We ran HSE06+D3 on Na2ZrCl6 (R-3) and found that its volume is 24.8 Å³ per atom.
When ThAlF7 (P21) is calculated with TASK, the calculated excess of the least direct gap over the band gap in TASK is 0.00 eV.